r2SCAN meta-GGA gives Ca on Zr's site next to La on Zr's site in monoclinic ZrO2 (P21/c) an Eb (positive = bound) for Ca_Zr (q = -2) + La_Zr (q = -1) -> (Ca_Zr-La_Zr) (q = -3) of -0.24 eV.
HSE06 hybrid DFT gives the complex formed by a B-site vacancy and substitutional O on the N site (VB–ON) in c-BN an Eb (positive = bound) for O_N (q = +1) + V_B (q = 0) -> (O_N-V_B) (q = +1) of 1.29 eV, an Eb (positive = bound) for O_N (q = +1) + V_B (q = -1) -> (O_N-V_B) (q = 0) of 2.90 eV and an Eb (positive = bound) for O_N (q = +1) + V_B (q = -2) -> (O_N-V_B) (q = -1) of 3.54 eV.